First-principles data

- monoclinic IrAgTe4(100) surface (P2/m, No. 10): RPBE energy of adsorption of OH (GGA-RPBE) 0.46 eV, energy of adsorption of OOH (GGA-RPBE) 3.77 eV, difference in adsorption energies ΔΔE_ads(OH − OOH) at the RPBE level -3.314 eV
- orthorhombic Al20LuGd11O48(100) surface (F222, No. 22): DFT-r2SCAN specific surface energy 1.74 J m⁻²